DFT results

Formula & Symmetry & Theory & Average volume per atom [Å^3/atom] \\
\hline
monoclinic W$_{2}$NiPt$_{3}$ & Pm & r2SCAN & 15 \\